First-principles data

crystal, space group, case, functional, remark, E_vac − E_F [eV]
tetragonal Zr2Sn(101) surface, I4/mcm, film 4.4 angstroms in thickness, r²SCAN, -, 3.87
Ti3Rh, Cmcm, "(001) surface, 4.4 Å film", GGA-PBEsol, -, 4.10
orthorhombic LaNiAu2(001) surface, Cmcm, film 15.0 angstroms in thickness, r2SCAN+rVV10, -, 4.42
orthorhombic MoPd2(100) surface, Cmcm, film 16.4 angstroms in thickness, DFT-LDA, -, 5.39
SnGeSe4, P2/m, "sheet, 2 layers", rev-vdW-DF2, doubtful, 5.91
HfZrGa2, I-4m2, "(001) surface, 10.1 Å film", optB88-vdW, doubtful, 3.38
hexagonal Co3Ni(0001) surface, P6_3/mmc, film 7.9 angstroms in thickness, r²SCAN, -, 4.92
hexagonal Zr4RuAlC2(11-20) surface, P-6m2, film 6.5 angstroms in thickness, HSE, -, 3.02
CaAuIn, Pnma, "(100) surface, 10.9 Å film", r2SCAN+D4, -, 2.75
MgAl2B6, P6/mmm, "(10-10) surface, 13.6 Å film", HSE, doubtful, 5.15
orthorhombic Sr2CaIr(010) surface, Pnma, film 14.5 angstroms in thickness, r2SCAN+SOC, "doubtful: the k-mesh, or the interpolation on it, may be too coarse", 2.50
Zr2TiN, Immm, "(100) surface, 6.6 Å film", DFT-LDA, -, 3.20